DFT results

SnGeS2Se2 (space group Pm), +2.4% uniaxial strain along [001] | PBE+D3(BJ) | computed band gap: 0.19 eV
CuPt-ordered Ga0.5Al0.5As | PBE (remark: without LO-TO splitting) | highest zone-center phonon: 348 cm-1
monoclinic ordered Hf0.25Ti0.75Ge0.5Si1.5 (space group P2), pressurized to 3 GPa | PBE | density of states within about 0.4 eV of the Fermi level: 0.355 states/eV per atom
tetragonal scandium niobate (space group P-4m2) | revPBE (remark: doubtful: it includes the strain energy of another functional's geometry) | formation energy: -2.76 eV/atom
hexagonal indium monosulfide (space group P6_3/mmc) | LDA | elastic constant C33: 44.23 GPa | elastic constant C44: 11.06 GPa | Poisson's ratio (Hill average): 0.279
trigonal ordered Sn0.5Si0.5C (space group P3m1) | PBEsol (remark: without LO-TO splitting) | highest zone-center phonon: 841 cm-1
ZnCdHfGeO6 (space group R3), +1.5% biaxial strain in the (0001) plane | HSE06 | computed band gap: 3.86 eV
tetragonal CoMnLi2As2 (space group P-4m2), -2.4% (001) biaxial strain | PBE | density of states within about 0.2 eV of the Fermi level: 0.554 states/eV per atom | spin polarisation near the Fermi level: 3.34 % | largest spin moment on one atom: 2.497 μB | energy relative to the unstrained cell: 4.883 meV/atom | mean in-plane stress, positive in tension: -2.217 GPa